First-principles data

PBE predicts that TiTa2NbN4 (titanium tantalum niobium nitride) [No. 10] has a DOS within ~0.2 eV of E_F of 0.442 states/eV per atom. PW91 predicts that CuAl2 (copper dialuminide) [No. 139] has a DOS within ~0.2 eV of E_F of 0.348 states/eV per atom and a mean magnitude of the group velocity on the Fermi surface of 11.47 10⁵ m/s.